We ran DFT-PBEsol on Al3ScO6 (space group R3) and found that its mean electron mass is 2.44 electron masses.
We ran DFT-PBEsol on Al3In2Y3N8 (space group Cm) and found that its mean electron mass is 0.47 electron masses.
When Cs2PtI6 (space group Fm-3m) is calculated with DFT-PBEsol, the mean electron mass is 0.32 electron masses.
When ordered K2Se0.5Te0.5 (space group R-3m) is calculated with DFT-PBEsol, the mean electron mass is 0.31 electron masses.
We ran LAK on Sn6SiGeO16 (space group Pmmm) and found that its mean electron mass is 0.25 electron masses.
When GaAl2In3N6 (space group P31m) is calculated with DFT-PBEsol, the mean electron mass is 0.12 electron masses.
When In4CdZnO8 (space group F-43m) is calculated with DFT (r2SCAN), the mean electron mass is 0.20 electron masses.
When ordered Cs0.5K1.5Se3 (space group Cm) is calculated with DFT (LDA), the mean electron mass is 0.56 electron masses.
When a freestanding sheet of orthorhombic molybdenum(VI) oxide (1 layer) is calculated with rev-vdW-DF2, the mean electron mass is 0.60 electron masses.
When a freestanding sheet of cadmium(II) chloride (space group R-3m) (2 layers) is calculated with r2SCAN+D3(BJ), the mean electron mass is 0.41 electron masses.
We ran DFT-PBEsol on ZnMg3S3Se (space group Pmm2) and found that its mean electron mass is 0.22 electron masses.
We ran DFT-PBEsol on Cu8O2SeS (space group F-43m) and found that its mean electron mass is 0.23 electron masses.
We ran WC on Li3Cl2I (space group I4/mmm) and found that its mean electron mass is 0.43 electron masses.
When Ga3In2P2As3 (space group Cm) is calculated with DFT-PBEsol, the mean electron mass is 0.03 electron masses.
We ran PBE+D3(BJ) on Al2Li2SiGe3O12 (space group P1) and found that its mean electron mass is 0.44 electron masses.
We ran AM05 on Ga3InAl2As4N2 (space group Cm) and found that its mean electron mass is 0.08 electron masses.
When BiFe2Ta2Sb (space group P-4m2) is calculated with DFT-PBEsol, the mean electron mass is 0.36 electron masses.
When ScTaO4 (space group P21) is calculated with DFT-PBEsol, the mean electron mass is 1.94 electron masses.
We ran PBE+D3(BJ) on a freestanding sheet of W2MoS6 (space group Cm) (1 layer) and found that its mean electron mass is 0.38 electron masses.
When CoVSi (space group F-43m) is calculated with DFT (LDA), the mean electron mass is 0.33 electron masses.
We ran mBJ on HfGeSi4N8 (space group Pm) and found that its mean electron mass is 0.74 electron masses.
We ran DFT (r2SCAN) on Al4ZnMg5N8 (space group P1) and found that its mean electron mass is 0.29 electron masses.
We ran DFT (LDA) on a freestanding sheet of ZnPbO2 (space group P4mm) (3 layers) (remark: doubtful: the gap is so narrow that the bands may be inverted) and found that its mean electron mass is 0.33 electron masses.
When a sheet of Sn2GeS2Se4 (space group Cm) (2 layers) is calculated with PBE+D3(BJ) (remark: doubtful: the gap is so narrow that the bands may be inverted), the mean electron mass is 0.33 electron masses.